First-principles data

Within PET-MAD-S 1.6 (machine-learned potential), IrSb in Fm-3m is found to have a Debye temperature derived from elastic moduli of 199.7 K.

Within r2SCAN, Ta2ZnC in R-3m (on the lattice of Mo2ZnC) is found to have a Debye temperature derived from elastic moduli of 415.8 K.

diantimony trisulfide (Sb2S3) in P21/m was studied in PBEsol, where its Debye temperature derived from elastic moduli equals 213.7 K. In experiments on Sb2S3 (phase not stated), the Debye temperature is 310 K (80 K).

Within HSE06, ZnCaAs in C2/m is found to have a Debye temperature derived from elastic moduli of 296.1 K.

Within MACE-MPA-0 (machine-learned potential), ordered In0.25Al0.75Sb0.25As0.75 in Pmm2 is found to have a Debye temperature derived from elastic moduli of 282.4 K.

Co2RuV in P4/mmm was studied in r2SCAN, where its Debye temperature derived from elastic moduli equals 573.1 K.

Sr2CdZnO2S2 in P3m1 was studied in PBEsol, where its Debye temperature derived from elastic moduli equals 304.7 K.

Bi2PbO6 in P-31m was studied in r2SCAN, where its Debye temperature derived from elastic moduli equals 277.9 K.

In3Rh in Cmcm was studied in MACE-MPA-0 (machine-learned potential), where its Debye temperature derived from elastic moduli equals 214.8 K.

CaPb4O5 in I4/m was studied in PBEsol, where its Debye temperature derived from elastic moduli equals 206.2 K.

NbRuCoTi in F-43m was studied in r2SCAN (remark: not the ground state), where its Debye temperature derived from elastic moduli equals 415.1 K.

Within r2SCAN, Ca2GaSe4 in P21/c is found to have a Debye temperature derived from elastic moduli of 238.2 K.

barium manganese tungstate (Ba2MnWO6) in C2/m (on the lattice of Sr2MnWO6) was studied in r2SCAN, where its Debye temperature derived from elastic moduli equals 472.7 K.

Within r2SCAN, GaCo2YCa in Imm2 is found to have a Debye temperature derived from elastic moduli of 311.3 K.

Ni2PtCo3W2 in Pmm2 (on the lattice of Fe2Co3PtNi2) was studied in PBEsol, where its Debye temperature derived from elastic moduli equals 459.1 K.

PtPdNb10 in C2/m was studied in PBEsol, where its Debye temperature derived from elastic moduli equals 345.8 K.

lead molybdenum oxide (PbMoO4) in I41/amd was studied in PBEsol, where its Debye temperature derived from elastic moduli equals 225.9 K. In experiments on PbMoO4 (I41/a), the Debye temperature is 190 K (from elastic constants).

PdPtSi2 in Pmc21 was studied in HSE06, where its Debye temperature derived from elastic moduli equals 369.9 K.

HfLi2K2S4 in C2/m (on the lattice of K2Li2HfSe4) was studied in r2SCAN, where its Debye temperature derived from elastic moduli equals 257.4 K.

YMgNaI6 in P312 was studied in PBEsol, where its Debye temperature derived from elastic moduli equals 124.2 K.

Within HSE06, Ga2HgZnBa in Imm2 is found to have a Debye temperature derived from elastic moduli of 223.9 K.

ordered Ga0.2Al0.8Sb0.4As0.6 in I-4m2 was studied in HSE06, where its Debye temperature derived from elastic moduli equals 344.2 K.

Within PBEsol, AcLi2NaP2 in P-3m1 is found to have a Debye temperature derived from elastic moduli of 369.5 K.

Sn2ScLa2 in Immm was studied in HSE06, where its Debye temperature derived from elastic moduli equals 276.3 K.

PtAgO2 in P2/m was studied in vdW-DF2, where its Debye temperature derived from elastic moduli equals 254.8 K.

Within PBEsol, CuRbSe in P63/mmc is found to have a Debye temperature derived from elastic moduli of 245.7 K.

MgAu3 in I4/mmm was studied in r2SCAN, where its Debye temperature derived from elastic moduli equals 187.7 K.

trilithium vanadate (Li3VO4) in C2/m (on the lattice of Li3NbO4) was studied in PBEsol, where its Debye temperature derived from elastic moduli equals 534.9 K.

Within PBEsol+D3(BJ), AlNaTe2 in P-3m1 is found to have a Debye temperature derived from elastic moduli of 259.1 K.

Within r2SCAN, Mo2NbGe2Si4 in Fmm2 is found to have a Debye temperature derived from elastic moduli of 633.0 K.

Ru2Co in Cmcm (on the lattice of CoNi2) was studied in r2SCAN, where its Debye temperature derived from elastic moduli equals 694.0 K.

Within HSEsol, TiNi2Ga in P4/mmm is found to have a Debye temperature derived from elastic moduli of 419.8 K.